Calculated properties

Formula & Symmetry & Case & Functional & Remark & Result \\
\hline
PtS2Cl2 & C2/m, monoclinic & two-dimensional crystal, 1 ML & GW (G0W0@r2SCAN) & - & computed electronic band gap 2.13 eV \\
Y8GeAs4S3 & R-3m, rhombohedral & V_Y⁰ (next to 3 As, 1 Ge and 2 S), 32 atoms per supercell, pure elements as reference & DFT-LDA & doubtful: it includes the strain energy of another functional's geometry & E_form 4.82 eV \\
Mo6GaSi & Pm-3 & W substituting for Mo, 1 in 24 & HISS & - & DOS near EF (about ±0.4 eV) 0.372 states/eV per atom \\
Ga2AlAsSb2 & Pm, monoclinic & Si_Ga (site 3 of 4), 1 out of 8 & optB88-vdW & doubtful: it includes the strain energy of another functional's geometry & substitutional energy 1.15 eV \\
Tl4SSe & C2/m, monoclinic & (010) facet, thickness t = 8.7 Å & DFT (PBEsol) & - & ionization potential (IP) 3.93 eV \\
GaAl3P2Sb2 & Cm & - & r2SCAN+D3(BJ) & - & computed electronic band gap 0.85 eV \\
Ba9Ga4 & I4/m & (001) surface, 8.4 Å film & HISS & doubtful: it includes the strain energy of another functional's geometry & surface energy γ 0.36 J/m² \\
Hf7PdN8 & P1, triclinic & intermediate pair & r2SCAN meta-GGA & doubtful: a label or description may not fit the structure that was computed & DOS near EF (about ±0.4 eV) 0.220 states/eV per atom; energy of the pair relative to the two isolated defects -0.576 eV \\